DFT results

Compound & System & Functional & Remark & ¹⁷O quadrupole coupling C_Q (eQV_zz/h) [MHz] \\
\hline
low-density amorphous InGaZnO$_{4}$ (5.53 g/cm³) & O atom (bonded to 1 In and 2 Ga; 3.45 Å from the defect) at an O vacancy (charge +2; the missing O was bonded to 2 In, 1 Ga and 1 Zn; nearest metals Ga at 2.2 Å, In at 2.3 Å, In at 2.6 Å, Zn at 3.7 Å and Zn at 3.7 Å) & LAK on r2SCAN geometries & such values missed their lab check; a learned potential made the glass; includes a lasting rearrangement of the glass & 4.13 \\